First-principles data

Q: What does PBE give for Fe2Pt3PdNi2 in Cmmm?
A: The density of states within about 0.4 eV of the Fermi level is 0.921 states/eV per atom, the spin polarisation near the Fermi level is -49.35 % and the largest spin moment on one atom is 3.220 μB.

Q: What does SCAN give for a sheet of alpha-SnSe in Pnma (1 layer) (remark: doubtful: it includes the strain energy of another functional's geometry)?
A: The formation energy is -0.3 eV/atom.

Q: What does PBE give for Suzuki phase Na6MnCl8?
A: The largest spin moment on one atom is 4.487 μB.

Q: What does PBEsol give for a neutral Pd interstitial in Pd in Fm-3m (27-atom cell, from the pure elements)?
A: The formation energy is 6.7 eV.

Q: What does r2SCAN give for FeB-type lanthanum monosilicide?
A: The density of states within about 0.2 eV of the Fermi level is 0.821 states/eV per atom.

Q: What does PBEsol give for the (110) surface of W6C5 in C2/m (8.7 Å film)?
A: The mean distance to the nearest neighbour is 2.022 Å, the distance between the film's outermost nuclei is 7.596 Å and the shortest distance between two atoms is 1.956 Å.

Task: estimate the PBEsol result for the (11-20) surface of AlBN2 in P3m1 (10.0 Å film).
Answer: ionization potential 5.1 eV

Q: What does PBEsol give for the Li_i⁰ defect in ordered Ge0.125Si0.875 in #215 (supercell of 32 atoms)?
A: The largest shift of a host atom is 0.085 Å.

Q: What does r2SCAN give for the (110) surface of ThGe2 in I41/amd (7.1 Å film)?
A: The mean distance to the nearest neighbour is 2.730 Å, the distance between the film's outermost nuclei is 6.050 Å and the shortest distance between two atoms is 2.512 Å.

Q: What does PBEsol give for Fe substituting for Ni in NiAl2O4 in Fd-3m (1 in 4) (remark: doubtful)?
A: The density of states within about 0.4 eV of the Fermi level is 0.435 states/eV per atom and the spin polarisation near the Fermi level is -99.96 %.

Task: estimate the LAK result for the (100) surface of stishovite (silica) in #136 (12.6 Å thin film) (remark: doubtful: it includes the strain energy of another functional's geometry).
Answer: surface energy 1.3 J/m2
When SiO2 (phase not stated) is measured, the mean surface energy is 0.307 J/m² (silica).

Q: What does r2SCAN give for Ga substituting for Sn in CdSnAs2 in R-3m (1 in 7) (remark: doubtful: it includes the strain energy of another functional's geometry)?
A: The substitution energy is 0.2 eV.